Calculated properties

| Formula | Symmetry | Case | Theory | Result |
|---|---|---|---|---|
| Al$_{4}$Pt$_{2}$GaGe | P-6m2 | - | DFT-r2SCAN | formation energy -0.3 eV/atom |
| Sr$_{6}$Ag$_{3}$AlSn$_{2}$ | C2 | under uniaxial strain of -1% in the [001] direction | DFT-PBEsol | volume 32 Å³/atom |
| W$_{3}$Fe$_{5}$ | P4/mmm | - | optB88-vdW | formation energy 0.1 eV/atom |
| Ta$_{3}$In | P4/mmm | under uniaxial strain of +2.4% in the [001] direction | DFT (LDA) | density of states within about 0.2 eV of the Fermi level 0.555 states/eV per atom; mean Fermi velocity 3.692 10⁵ m/s; energy relative to the unstrained cell 3.865 meV/atom; uniaxial stress, positive in tension 3.068 GPa |
| PtS | P42/mmc | +0.75% shear strain between [110] and [001] | PET-MAD-S 1.6 (machine-learned potential) | energy relative to the unstrained cell 0.086 meV/atom; shear stress 0.174 GPa |
| Si$_{7}$C | Amm2 | applied [100]–[001] shear of +3.38% | MACE-MPA-0 (machine-learned potential) | energy relative to the unstrained cell 3.756 meV/atom; shear stress 1.996 GPa |
| In₂GaAlZn₄Ba₂ | Amm2 | - | DFT-HSE06 | formation energy -0.3 eV/atom |
| YRuZn | P-6m2 | - | DFT-r2SCAN | resistivity times mean free path, ρλ (in the basal plane) 14.80 10⁻¹⁶ Ω m²; resistivity times mean free path, ρλ (along c) 19.18 10⁻¹⁶ Ω m² |
| RbCsNa$_{2}$SeS | Imm2 | - | DFT-r2SCAN | electron effective mass 0.28 m_e |
| Ba$_{2}$SrCaS$_{4}$ | P2/m | - | DFT-r2SCAN | density 3.783 g/cm³; mean distance to the nearest neighbour 3.022 Å; lattice constant a 7.520 Å; lattice constant b 4.344 Å; lattice constant c 7.557 Å; β of the conventional cell 109.4 ° |
| V$_{2}$Te | I4/mmm | - | TM | density of states within about 0.2 eV of the Fermi level 1.162 states/eV per atom; mean Fermi velocity 2.886 10⁵ m/s |
| ZnSc$_{2}$GeN$_{4}$ | Pm | - | LMBJ | electron effective mass 0.31 m_e |
| Hf$_{2}$VTiN$_{4}$ | Pmm2 | - | DFT-PBEsol | longitudinal speed of sound in a polycrystal 6.777 km/s; transverse speed of sound in a polycrystal 3.857 km/s; elastic Debye temperature 587.4 K |
| ordered Zr$_{0.25}$Ti$_{0.75}$Si | Cm | under uniaxial strain of -2% in the [100] direction | MACE-MPA-0 (machine-learned potential) | energy relative to the unstrained cell 2.717 meV/atom; uniaxial stress, positive in tension -2.711 GPa |
| ottemannite Sn$_{2}$S$_{3}$ | - | - | rVV10 | lowest optical phonon at the zone centre (negative if imaginary) 29.92 cm⁻¹ |
| FePt$_{2}$Ni | P4/mmm | (001) plane strained biaxially by +1% | HSE03 | calculated band gap 0.0 eV |